Calculated properties

formula, functional, remark, result
SiHI on the (110) surface of molybdenum, rev-vdW-DF2, "some starts fell apart, so it may be short-lived", minimum bond length from adsorbed-species silicon to surface molybdenum 2.46 Å; minimum bond length from adsorbed-species hydrogen to surface molybdenum 1.84 Å; d(Si–H) in the adsorbate 1.71 Å; d(Si–I) in the adsorbate 2.47 Å
"SiICH3 adsorbate on Mo5Si3(110), Si-terminated", rev-vdW-DF2, -, minimum bond length from adsorbed-species silicon to surface molybdenum 2.52 Å; d(C–H) in the adsorbate 1.10 Å; d(C–Si) in the adsorbate 1.89 Å; d(Si–I) in the adsorbate 2.55 Å
adsorbed SiClF2 on the Mo–Si-terminated t-MoSi2(110) surface (t = tetragonal), rev-vdW-DF2, -, minimum bond length from adsorbed-species silicon to surface molybdenum 2.49 Å; minimum bond length from adsorbed-species chlorine to surface molybdenum 2.63 Å; d(F–Si) in the adsorbate 1.61 Å; d(Si–Cl) in the adsorbate 2.41 Å
"SiHF2 adsorbate on Mo3Si(110), Si-terminated", rev-vdW-DF2, -, minimum bond length from adsorbed-species silicon to surface molybdenum 2.50 Å; shortest Si-Si bond length at the adsorbate/surface interface 2.77 Å; minimum bond length from adsorbed-species hydrogen to surface molybdenum 1.83 Å; d(F–Si) in the adsorbate 1.62 Å; d(Si–H) in the adsorbate 1.71 Å